DFT results

Q: What does PET-OMat-S (machine-learned potential) give for LiSeAsS (space group Cm) ((100) in-plane biaxial strain of +1%)?
A: The cell volume per atom is 21.3 Å³/atom.

Task: estimate the SevenNet-0 (machine-learned potential) result for Cr3GeP (space group Cmcm).
Answer: cell volume per atom 13.6 Å³/atom

Q: What does r²SCAN+rVV10 give for C2H12Ga2N2 (space group P21/c) (at a pressure of 8 GPa)?
A: The calculated minimum direct band gap is 4.773 eV.

Q: What does r²SCAN give for Ru2N (space group I41/amd)?
A: The ΔEf is 0.47 eV per atom.

Q: What does mBEEF give for VPt2S6 (space group R-3) (spins alternating (0001) planes) (remark: doubtful: it includes the strain energy of another functional's geometry)?
A: The energy relative to the solution obtained from ferromagnetic initial spins is 14.82 meV per V atom.

Task: estimate the GGA-PBEsol result for Sc2CuAgO4 (space group P-6m2) (remark: doubtful).
Answer: hole effective mass mh* harmonically averaged over directions 6.257 m0

Task: estimate the rev-vdW-DF2 result for V3S2Te4 (space group P3m1) (on the lattice of Nb3S2Te4).
Answer: N(E) within ~0.2 eV of EF 0.643 states/eV per atom, near-EF spin polarization 7.69 % and maximum local spin moment 1.142 μB

Task: estimate the GGA-PBEsol result for Ba2CaSb2 (space group P-3m1) (in the Ba2SrSb2 lattice).
Answer: isotropic shear modulus μ (Hill approximation) 8.13 GPa, polycrystalline Young's modulus (Hill) 22.01 GPa, c11 37.44 GPa, c12 25.51 GPa and c13 12.94 GPa

Task: estimate the HSE result for GaAl7As8 (space group Pmm2).
Answer: calculated band gap 2.10 eV

Q: What does r²SCAN give for RhSn4 (space group P3121) ((11-20) in-plane biaxial strain of -1%)?
A: The cell volume per atom is 23.1 Å³/atom.

Task: estimate the r²SCAN+rVV10 result for CdRuNi2C (space group P4/mmm) (uniaxially strained by +4.5% along [100]).
Answer: N(E) within ~0.2 eV of EF 0.406 states/eV per atom, strain energy 17.03 meV/atom and σ (uniaxial, tension positive) 9.812 GPa

Task: estimate the evGW0@r²SCAN result for cubic RbCdF3.
Answer: photon energy at which the absorption coefficient reaches 10 μm⁻¹ 8.795 eV, reflectance (589 nm) 3.034 %, index of refraction at 589 nm 1.422, extinction coefficient κ (λ = 589 nm) 0.000, index of refraction at 193 nm 1.498 and extinction coefficient κ (λ = 193 nm) 0.000